Simulation summary

tetragonal SnGe2SiSe8 (space group #81), point defect As_Se (next to 1 Ge and 1 Si), 1 in 16 | r2SCAN | total magnetic moment per cell 1 μ_B | maximum atom-resolved spin moment 0.400 μ_B
HfGeO4 (space group C2/c), Ag substituting for Hf, 1 in 4 | LDA | total magnetic moment per cell 0.985 μ_B | maximum atom-resolved spin moment 0.283 μ_B
Cs2VBr6 (space group Fm-3m), Pb substituting for V, 1 in 4 | HSE06 | total magnetic moment per cell 3 μ_B | maximum atom-resolved spin moment 1.100 μ_B
CdZnO2 (space group I-42d), neutral Zn vacancy, 32-atom cell | r2SCAN+D3(BJ)-ATM | total magnetic moment per cell 1.93 μ_B | maximum atom-resolved spin moment 0.332 μ_B
Sr4RuGaO8 (space group Cmmm), Na substituting for Sr (site 2 of 2), 25% Na | r2SCAN (remark: not the ground state) | total magnetic moment per cell 2 μ_B | maximum atom-resolved spin moment 1.252 μ_B
tetragonal Mg3BN3 (space group #123), point defect Ag_Mg (4-fold site), 1 in 24 | TASK | total magnetic moment per cell 1 μ_B | maximum atom-resolved spin moment 0.269 μ_B
rhombohedral CaI2 (space group #166), point defect S_I, 1 in 24 | rVV10 | total magnetic moment per cell 1 μ_B
antifluorite Mg2Si, point defect Nb_Mg, 6.25% Nb | mTASK | total magnetic moment per cell 3.007 μ_B | maximum atom-resolved spin moment 1.742 μ_B
trigonal Ga4Al4Se7S (space group #156), point defect v_Al^0 (site 2 of 4), 48-atom cell | r2SCAN+rVV10 (remark: doubtful: the moment doesn't fit the electron count, so bands are partly filled on this k-mesh) | total magnetic moment per cell 0.625 μ_B | maximum atom-resolved spin moment 0.040 μ_B
orthorhombic ordered Si0.5Ge0.375Sn0.125 (space group #25), point defect v_Ge^0 (site 1 of 2), 32-atom cell | r2SCAN (remark: doubtful) | total magnetic moment per cell 0.369 μ_B | maximum atom-resolved spin moment 0.185 μ_B
orthorhombic TeO2 (space group #19), point defect Mn_Te, 1 in 8 | PBEsol+SOC | total magnetic moment per cell 2.998 μ_B | maximum atom-resolved spin moment 2.510 μ_B | largest orbital moment magnitude on any atom 0.024 μ_B
trigonal In2GaAl3As6 (space group #156), point defect Ge_In (site 2 of 2), 1 in 8 | r2SCAN+rVV10 (remark: doubtful: the moment doesn't fit the electron count, so bands are partly filled on this k-mesh) | total magnetic moment per cell 0.556 μ_B | maximum atom-resolved spin moment 0.081 μ_B